DFT results

LAK run on tetragonal TiAgZnIn in P4mm, No. 99 finished: ΔEf = -0.07 eV/atom
vdW-DF-C09 run on hexagonal RbY2TlTe4 in P-6m2, No. 187 (remark: doubtful: it includes the strain energy of another functional's geometry) finished: ΔEf = -1.29 eV/atom
GGA-PBEsol run on rhombohedral PbTi2SnO6 in R3m, No. 160 finished: ΔEf = -2.36 eV/atom
PET-OMat-S (machine-learned potential) run on tetragonal Na2CuAsS4 in I-42m, No. 121 finished: ΔEf = -0.49 eV/atom